DFT results

transition-state theory on ωB97M-V//r2SCAN+rVV10 predicts that the reaction [C2H3O2]* + MoCp2H2 → H* + [C2H3O2]MoH(C5H5)2* (MoCp2H2 = bis(cyclopentadienyl)dihydridomolybdenum) at a full inhibitor layer of acetic acid (bound by AcOH + OH* → C2H3O2* + H2O; 5.4 per nm²), less one molecule per cell, on amorphous Al2O3 with 7.2 OH per nm² (1.11 nm² cell, gas at 10 Pa) (remark: not checked against measurements; from a constrained structure, not a true saddle; one patch of a glass that a learned potential made; the reference layer relaxed to a lower form; the slab has a lower form; with estimated vibrations) has an Arrhenius activation energy at 250 °C, relative to the adsorbed state of 2.04 eV, a log10[k(250 °C)/s⁻¹] for the adsorbed precursor state reacting of -7.4, a log kb (base 10, backward reaction, s⁻¹) at 250 °C of 11.5 and a log10 of the forward rate per site in s⁻¹ at 250 °C, ignoring the reverse reaction of -12.3.
transition-state theory on optB88-vdW//r2SCAN+rVV10 predicts that the reaction Ru(tmm)(CO)3 → C7H5O3Ru* + H* (by C-H scission; Ru(tmm)(CO)3 = tricarbonyl(trimethylenemethane)ruthenium) at a full inhibitor layer of pivalic acid (bound by tBuCOOH → C5H9O2* + ½ H2; 3.8 per nm²), less one molecule per cell, on bare Ru(0001) surface (1.57 nm² surface unit cell, gas-phase pressure of 10 Pa) (remark: not checked against measurements; from a constrained structure, not a true saddle; the inhibitors move aside, over an unknown barrier; the top may be a constrained point on the way into the layer; with estimated vibrations) has an Arrhenius activation energy at 250 °C, relative to the adsorbed state of 0.60 eV, a log10[k(250 °C)/s⁻¹] for the adsorbed precursor state reacting of 6.3, a log kb (base 10, backward reaction, s⁻¹) at 250 °C of 6.5 and a base-10 logarithm of the reactive sticking coefficient, 250 °C of -5.6.
transition-state theory on optB88-vdW//r2SCAN+rVV10 predicts that the reaction [C5H4N]* + Ru(dmbd)(CO)3 → [C5H4N]Ru(dmbd)(CO)2* + CO (Ru(dmbd)(CO)3 = tricarbonyl(2,3-dimethylbutadiene)ruthenium) at a full inhibitor layer of pyridine (bound by pyridine → C5H4N* + ½ H2; 4.7 per nm²) on bare Cu(111) surface (1.48 nm² surface unit cell, gas-phase pressure of 10 Pa) (remark: not checked against measurements; from a constrained structure, not a true saddle; with estimated vibrations) has an Arrhenius activation energy at 250 °C, relative to the adsorbed state of 2.61 eV, a log10[k(250 °C)/s⁻¹] for the adsorbed precursor state reacting of -14.1 and a base-10 logarithm of the reactive sticking coefficient, 250 °C of -27.4.
transition-state theory on optB88-vdW//r2SCAN+rVV10 gives the reaction HfCp(OMe)3 → C8H13HfO3* + H* (by C-H scission; HfCp(OMe)3 = (cyclopentadienyl)trimethoxohafnium) at a full inhibitor layer of acetylacetone (enol) (bound by Hacac → C5H7O2* + ½ H2; 2.7 per nm²), less one molecule per cell, on bare W(110) surface (1.48 nm² surface unit cell, gas-phase pressure of 10 Pa) (remark: not checked against measurements; from a constrained structure, not a true saddle; with estimated vibrations) an Arrhenius activation energy at 250 °C, relative to the adsorbed state of 1.16 eV, a log10[k(250 °C)/s⁻¹] for the adsorbed precursor state reacting of 2.0 and a base-10 logarithm of the reactive sticking coefficient, 250 °C of -3.0.
transition-state theory on rev-vdW-DF2//r2SCAN+rVV10 predicts that the reaction Mo(CO)6 → Mo(CO)5* + CO* at a full inhibitor layer of 1-hexyne (bound by BuCCH → C6H9* + ½ H2; 5.9 per nm²) on bare Mo(110) (1.54 nm² cell, gas at 10 Pa) (remark: not checked against measurements; from a constrained structure, not a true saddle; with estimated vibrations) has an Arrhenius activation energy at 250 °C, relative to the adsorbed state of 5.75 eV, a log10[k(250 °C)/s⁻¹] for the adsorbed precursor state reacting of -46.4 and a base-10 logarithm of the reactive sticking coefficient, 250 °C of -61.3.
transition-state theory on r2SCAN+rVV10 predicts that the reaction O-H* + HfCl4 → O-HfCl3* + HCl at a full inhibitor layer of aniline (bound by aniline + OH* → C6H6N* + H2O; 2.7 per nm²), less one molecule per cell, on a-TiO₂ (4.1 OH/nm²) (1.46 nm² surface unit cell, gas-phase pressure of 10 Pa) (remark: not checked against measurements; one patch of a glass that a learned potential made; with estimated vibrations) has an Arrhenius activation energy at 250 °C, relative to the adsorbed state of 0.87 eV, a log10 A (s⁻¹), reaction from the adsorbed state, 250 °C of 13.1, a log10[k(250 °C)/s⁻¹] for the adsorbed precursor state reacting of 4.7, a log kb (base 10, backward reaction, s⁻¹) at 250 °C of 12.8, an Arrhenius activation energy for product desorption into the gas phase at 250 °C of 0.32 eV and a log₁₀ of the Arrhenius prefactor for desorption of the gaseous reaction product, in s⁻¹, at 250 °C of 15.8.
transition-state theory on r2SCAN+rVV10 gives the reaction O-H* + HfCl4 → O-HfCl3* + HCl at a full inhibitor layer of butylphosphonic acid (bound by BuPO3H2 + OH* → PC4H10O3* + H2O; 3.3 per nm²), less one molecule per cell, on a-HfO₂ (6.7 OH/nm²) (1.19 nm² surface unit cell, gas-phase pressure of 10 Pa) (remark: not checked against measurements; an unconfirmed saddle; one patch of a glass that a learned potential made; with estimated vibrations) an Arrhenius activation energy at 250 °C, relative to the adsorbed state of 0.23 eV, a log10 A (s⁻¹), reaction from the adsorbed state, 250 °C of 13.1, a log10[k(250 °C)/s⁻¹] for the adsorbed precursor state reacting of 10.9 and a base-10 logarithm of the reactive sticking coefficient, 250 °C of 0.0.
transition-state theory on r2SCAN+rVV10 gives the reaction EtSH → SEt* + H* (by S-H scission, on the surface's metal atoms; EtSH = ethanethiol) on clean TiN(100) surface (1.16 nm² surface unit cell, gas-phase pressure of 10 Pa) (remark: this method missed its lab check on sticking probabilities; a structure isn't fully relaxed) an Arrhenius activation energy at 250 °C, relative to the adsorbed state of 0.48 eV, a log10 A (s⁻¹), reaction from the adsorbed state, 250 °C of 13.0, a log10[k(250 °C)/s⁻¹] for the adsorbed precursor state reacting of 8.4, a log kb (base 10, backward reaction, s⁻¹) at 250 °C of 4.0 and a base-10 logarithm of the reactive sticking coefficient, 250 °C of -0.9.
transition-state theory on r2SCAN+rVV10 predicts that the reaction [C4H11O2Si]* + Mo(CO)6 → [C4H11O2Si]Mo(CO)5* + CO at a full inhibitor layer of butyltrihydroxysilane (bound by Si(nBu)(OH)3 + H* → SiC4H11O2* + H2O; 2.8 per nm²), less one molecule per cell, on a-SiO₂ (4.1 OH/nm²) (1.45 nm² surface unit cell, gas-phase pressure of 10 Pa) (remark: not checked against measurements; one patch of a glass that a learned potential made; the slab has a lower form; with estimated vibrations) has an Arrhenius activation energy at 250 °C, relative to the adsorbed state of 1.33 eV, a log10 A (s⁻¹), reaction from the adsorbed state, 250 °C of 12.6, a log10[k(250 °C)/s⁻¹] for the adsorbed precursor state reacting of -0.2, a log kb (base 10, backward reaction, s⁻¹) at 250 °C of 8.3 and a base-10 logarithm of the reactive sticking coefficient, 250 °C of -10.0.
transition-state theory on optB88-vdW//r2SCAN+rVV10 gives the reaction N-H* + MoO2Cl2 → N-MoO2Cl* + HCl at a full inhibitor layer of butyltrihydroxysilane (bound by Si(nBu)(OH)3 + NH2* → SiC4H11O3* + NH3; 3.4 per nm²), less one molecule per cell, on non-crystalline Si₃N₄ with 4.3 surface NH₂ and 4.3 surface NH per square nanometer (1.16 nm² surface unit cell, gas-phase pressure of 10 Pa) (remark: not checked against measurements; an unconfirmed saddle; its edge-sharing tetrahedra may be unusually reactive; one patch of a glass that a learned potential made; the reference layer relaxed to a lower form; the slab has a lower form; with estimated vibrations) an Arrhenius activation energy at 400 °C, relative to the adsorbed state of 0.34 eV, a log10[k(400 °C)/s⁻¹] for the adsorbed precursor state reacting of 10.7 and a base-10 logarithm of the reactive sticking coefficient, 400 °C of -1.3.